Simulation summary

compound & symmetry & case & functional & remark & result \\
\hline
Mo-O bond breaking by HF$_2$⁻(aq) in MoO$_3$ modeled as a MoO$_2$(OH)-OMoO$_2$OH cluster & - & plus 6 explicit H2O, etchant conc. 1 M, route beginning with attachment of the incoming group to the metal & r²SCAN-D4/SMD//B3LYP-D4 & this method missed its lab check; the change with temperature is unreliable; the metal has fewer neighbors than in many solids, so may react far more easily than its film; the metal may hold too few waters; ωB97M-V's barriers on metals are below measured ones; forms with a further bridge, which can be much lower, were left out & common logarithm of the transition-state theory (TST) rate per bond per second in 1 molar etchant at 80 °C 7.6 \\
SiH$_2$(SiH$_3$)-SiH$_3$ + HO$_2$⁻ reaction in water (Si–Si bond oxidation, silicon cluster model) & - & 1 mol L⁻¹ etchant, stepwise oxidation mechanism, no extra explicit waters & ωB97M-V/SMD//B3LYP-D4 & this method missed its lab check; no saddle was found, so a constrained structure stands in for it; with so few waters the separated reactants lie too high, so the etchant seems too reactive & E$_{el}$(TS1, Si-O formation) − E$_{el}$(separated reactants) -12.8 kJ/mol \\
wurtzite ZnO & P6$_3$mc, #186 & Ir$_{Zn}$, charge 0, spin 3/2, about C3v symmetry, nucleus: Zn with 4 O at 1.97 Å, 3.31 Å from the atom with the most spin, mean of 3 alike & DD-PBE0 on HSE06 geometries & the isotropic part lacks core polarization & isotropic hyperfine coupling constant of ⁶⁷Zn -0.50 MHz; ⁶⁷Zn anisotropic hyperfine constant b (A∥ = a + 2b) -0.14 MHz \\
reaction ZrSi2(s) + SiCl4(g) → 3 Si(s) + ZrCl4(g) & - & - & optB88-vdW//rev-vdW-DF2 & this method missed its lab check, putting depositions too far uphill & reaction energy without zero-point or thermal corrections -0.98 eV; Gibbs free energy change at 200 °C for gaseous reactants and products each at 1 bar -1.11 eV; Gibbs free energy change at 300 °C for gaseous reactants and products each at 1 bar -1.14 eV; Gibbs free energy change at 400 °C for gaseous reactants and products each at 1 bar -1.17 eV \\
InGaZnO$_4$ & P2/m, #10 & O$_{i}$-Al$_{Ga}$ complex, ordered cations, spin moment of 1 μB in the -1 charge state and 0 μB in the -2 charge state, with the -2 state in a metastable geometry & DD-r²SCAN & one charge is never the lowest (negative U); the pair isn't bound at some charges; one vibration describes it poorly; such values missed their lab check & HR factor, q = -1, starting at the q = -2 geometry 59; effective phonon energy at charge -1, -1/-2 configuration coordinate 22 meV; HR factor, q = -2, starting at the q = -1 geometry 57; effective phonon energy at charge -2, -1/-2 configuration coordinate 32 meV; photoluminescence linewidth at 0 K for recombination of a valence-band hole with the defect in charge state -2 0.38 eV \\
3C-SiC & F$\bar{4}$3m, #216 & Fe$_{Si}$, 3C polytype, charge +2, spin 1, about Td symmetry, nucleus: C with 4 Si at 1.88 to 1.90 Å, 4.74 Å from the atom with the most spin, mean of 12 alike & r²SCAN on HSE06 geometries & may be spin-contaminated; in a test radical the isotropic part was over 25% off the all-electron value & isotropic HFCC for ¹³C 0.19 MHz; anisotropic ¹³C HFC A$_{aniso}$ (A∥ = A$_{iso}$ + 2A_aniso) -0.41 MHz \\
the reaction SiN(CH3)2* → N(CH3)2* + Si* on Ru/Si-terminated CsCl-type RuSi(110) precovered with 6.2 C per nm² & - & 0.97 nm² cell & rev-vdW-DF2 & this method missed its lab check on clean surfaces' barriers; the saddle has no imaginary mode on a rigid slab; the surface itself rearranges; the layer rearranges into a higher form than its reference, and a lower one may exist; may include a further rebuilding of the surface; the barrier may be too low, as DFT didn't follow the whole path; the saddle is mainly another motion than the bond's breaking & change in transition-state energy from the clean surface, with both energies relative to the gas 0.42 eV \\
hafnon (HfSiO$_4$) & - & Vac$_{O}$-Ti$_{Hf}$ complex, q = +2 & r²SCAN & such values missed their lab check & initial-state O 1s BE shift vs. pristine bulk (one atom, 2.0 Å from defect center) 0.73 eV; mean initial-state O 1s binding energy shift of 2 atoms at 2.2 Å from the defect centre, relative to the pristine crystal 0.81 eV; mean initial-state O 1s binding energy shift of 2 atoms at 2.3 Å from the defect centre, relative to the pristine crystal 0.68 eV; initial-state O 1s BE shift vs. pristine bulk (one atom, 2.9 Å from defect center) 0.81 eV; initial-state O 1s BE shift vs. pristine bulk (one atom, 3.0 Å from defect center) 1.39 eV; initial-state Si 2p BE shift vs. pristine bulk (one atom, 3.2 Å from defect center) 0.74 eV \\
a-HfO$_2$ (6.7 OH/nm²) & - & band of the O-H stretch of OH bonded to two Hf (one mode per cell) at the reacting site after the step O-H* + MoO2Cl2 → O-MoO2Cl* + HCl, in-plane cell area of 1.2 nm² & r²SCAN+rVV10 & such values missed their lab check in r2SCAN+rVV10; one small patch, and a learned potential made the glass; the product may have lower forms & harmonic frequency ω 3805 cm⁻¹; Morse estimate of the anharmonic vibrational wave number 3618 cm⁻¹; harmonic frequency with H replaced by D 2770 cm⁻¹ \\
loss of one H atom from adsorbed SiHF$_3$ to the Rh(100) surface, leaving SiF$_3$* and H* & - & - & optB88-vdW//rev-vdW-DF2 & the same calculation in rev-vdW-DF2 missed its lab check; it probably has a faster way to split; no saddle was found on the path & E$_{max}$(proposed path) − E(adsorbed reactant) 0.06 eV; peak energy of the proposed reaction pathway with respect to the gaseous reactant -0.23 eV \\
isolated slab with 6 metal-atom layers built from bulk antipolar Pbca ZrO$_2$ in the (100) orientation & - & 1 adsorbed H$_2$O per face per 27 Å² surface unit cell, indices based on a 10.1 × 5.3 × 5.1 Å unit cell & LDA on r²SCAN+rVV10 geometries & the same calculation in r2SCAN+rVV10 missed its lab check; the bare film is only metastable & adsorption energy per H$_2$O relative to the bare film (negative if favorable) -2.127 eV \\
one sodium atom adsorbed on a 1T-phase PtS$_2$ monolayer & - & - & r²SCAN+rVV10 & may depend on the cell and k-mesh & closest S separation at the diffusion saddle point (lowest-barrier hop) 2.71 Å; saddle-point height over the outermost atom of the clean surface, lowest-energy hopping path 2.05 Å; Bader charge at the transition state of the lowest-barrier hop 0.90 e; magnitude of the Hirshfeld atomic spin population N↑ − N↓ of the adatom at the easiest hop's saddle point 0.01 μ_B \\
initially bare tetragonal SrTiO3(001), TiO2-ended, after replacing 7.4 O per nm² by S & - & surface area of 1.21 nm² per cell & r²SCAN+rVV10 & a rebuilt layer, which a real surface needn't reach & mean q$_{Bader}$(Ti) before modification, lifted surface Ti bonded to 3 added S atoms 2.29 e; average Bader charge after modification on lifted surface Ti bonded to 3 added S 1.92 e; average length on the unmodified surface of the back bonds to O that stay intact, for surface Ti later lifted and bonded to 3 added S 1.863 Å; mean d(Ti–O) of intact back bonds after modification (lifted surface Ti bearing 3 added S) 1.818 Å \\
tetragonal P42/nmc Hf$_{0.5}$Zr$_{0.5}$O$_2$ co-doped with Ga on 3.12% of cation sites and F on 1.56% of anion sites & - & stress-free, Zr$_{16}$Hf$_{15}$GaO$_{63}$F SQS supercell, one configuration & HSE06 & not checked against measurements; the tetragonal cell is distorted, and is tetragonal only on average & one third of the trace of the optical dielectric tensor 4.49 \\
the reaction BH2OC(CH3)(CHC(CH3)(O))* → BHOC(CH3)(CHC(CH3)(O))* + H* on Ir(100) & - & - & RPBE//rev-vdW-DF2 & a bond is so stretched that an adsorbate may be little more than its pieces; a lower, chelated state may have been missed; no saddle was found on the path & E$_{max}$(proposed path) − E(adsorbed reactant) 0.00 eV \\
Si-N bond breaking by HF$_2$⁻(aq) in SiBN modeled as a SiF$_3$-NHBH$_2$ cluster & - & 3 added explicit waters, c(etchant) = 1 mol/L, along the associative path & LC-ωPBE-D3(BJ)/SMD//B3LYP-D4 & this method missed its lab check; in ωB97M-V/SMD it lies below a neighboring minimum, so is no barrier from that side & Gibbs free energy of the second transition state (H transfer) relative to the separated reactants at 25 °C 30.7 kJ/mol; Gibbs energy of the third transition state relative to the separated reactants (Si-O forms and Si-N breaks, 25 °C) 26.8 kJ/mol \\
zinc-blende GaAs & F-43m & Be on Ga's site next to Se on As's site, charge 0, C3v symmetry & PBEsol at r²SCAN's lattice & - & mean Be–As distance over 3 neighbors of the defect Be atom in a 64-site cell with one k-point 2.276 Å \\
reaction Ti(N(CH3)2)2Cl2* → Ti(CH3NCH2)(N(CH3)2)Cl2* + H* on Al-terminated Al3Ti(110) precovered with 5.0 C2H5 per nm² & - & in-plane cell area 1.4 nm² & harmonic transition-state theory on RPBE//rev-vdW-DF2 & the barrier may be too high, as the path starts above the reactants' lowest state; the program warned about an electronic state; the layer rearranges into a higher form than its reference, and a lower one may exist; may be too fast, as any rise to the separated fragments isn't counted & log10(s$_r$) at 300 °C, with s$_r$ the reactive sticking coefficient without blocking by the layer -30.3 \\
bare MgO(100) & - & one impact of a neutral 5 eV H atom, incident along the normal, on a line that passes 1.09 Å from O at the top and 1.11 Å from Mg at the top, slab at 0 K, depths below the host's highest atom, negative above it & r²SCAN molecular dynamics & the total energy wasn't well conserved; one trajectory, not a mean & projectile kinetic energy at 11.9 fs 1.69 eV; projectile kinetic energy at 15.4 fs 0.82 eV; projectile kinetic energy at 55.2 fs 0.39 eV; projectile kinetic energy at 106.2 fs 0.33 eV; projectile kinetic energy at 156.6 fs 0.12 eV; projectile kinetic energy at 217.4 fs 0.30 eV \\
bare Cu(100) & - & band of the umbrella of CH3 bonded to N (mixed with the antisymmetric deformation of CH3 bonded to Si; 2 modes per cell) at the reacting site after the step SiMe3(NMe2) → SiMe3* + NMe2*, 1.0 nm² cell & rev-vdW-DF2 & such values missed their lab check in r2SCAN+rVV10; the product may have lower forms & intensity-weighted average harmonic wavenumber 1379 cm⁻¹ \\
wurtzite AlN & - & Na$_{Al}$, charge +2, spin 1, about C3v symmetry, nucleus: Al with 4 N at 1.86 to 1.92 Å, 1.92 Å from the atom with the most spin, mean of 3 alike & PBEsol on HSE06 geometries & the ground state is unsure; may be spin-contaminated; the isotropic part lacks core polarization & ²⁷Al Fermi contact coupling A$_{iso}$ -10.1 MHz; ²⁷Al anisotropic hyperfine constant b (A∥ = a + 2b) 0.39 MHz \\
amorphous GaZnO_x (Ga/Zn = 5/1) & - & hydroxyl's O at interstitial H (charge -1; with two electrons trapped on metals) & LAK on r²SCAN geometries & such values missed their lab check; a learned potential made the glass; some sites may ionize in a larger cell; some sites aren't minima in HSE06; most sites include a lasting rearrangement of the glass & mean magnitude of the ¹⁷O quadrupolar coupling constant C_Q over the 7 sites coordinated by 1 Ga and 1 Zn 7.12 MHz \\
amorphous GaZnO_x (Ga/Zn = 1/2) & - & O atom (bonded to 2 Ga and 1 Zn; 3.69 Å from the defect) at interstitial H (charge +1; as a hydroxyl; nearest metals Ga at 2.2 Å, Ga at 2.4 Å, Zn at 2.5 Å, Zn at 2.7 Å and Zn at 2.9 Å) & r²SCAN & not checked against measurements; a learned potential made the glass; without the cell's charged background, about 0.2 eV higher per unit of positive charge; with the core hole its sign may differ & initial-state O 1s core-level binding energy shift relative to the O average in the defect-free film 0.47 eV; O 1s binding energy shift in the initial-state approximation, relative to the same atom without the defect 0.29 eV \\
clean β-Mo$_2$N(001) surface & - & etch step HF(g) → F (on 1 Mo) + H (on 1 N) (HF splitting its H-F bond, starting over Mo and N), surface area of 1.44 nm² per cell & r²SCAN+rVV10 & its electronic state is in doubt; r2SCAN+rVV10's magnetism here may be an artefact; the surface is metastable, as it has a lower form & Bader charge of the reacting N atom at the transition state -1.58 e; Bader charge of the reacting Mo atom at the transition state 1.07 e; Bader charge of the reacting F atom at the transition state -0.75 e; Bader charge of the reacting H atom at the transition state 0.62 e \\